Simulation summary

first intermediate in the aqueous cleavage of the Ge-O bond of Ge(OH)3-OSiH3 (a cluster model of SiGe's oxide) by HF, 2 further explicit waters, etchant at 1 mol/L, associative path; at this point: adduct | ωB97M-V/SMD//B3LYP-D4 | Wiberg bond index (WBI) for the Ge-O bond to the departing group 0.51 | central Ge atomic charge (IAO) 1.76 e | IAO atomic charge on the departing O atom -0.95 e | Wiberg bond index of the newly formed Ge–F bond 0.48
fourth intermediate in the aqueous cleavage of the Ge-O bond of Ge(OH)3-OGe(OH)3 (a cluster model of GeO2) by oxalic acid, 3 further explicit waters, etchant at 1 mol/L, associative path; at this point: adduct | ωB97M-V/SMD//B3LYP-D4 | Wiberg bond index (WBI) for the Ge-O bond to the departing group 0.44 | central Ge atomic charge (IAO) 1.71 e | IAO atomic charge on the departing O atom -0.79 e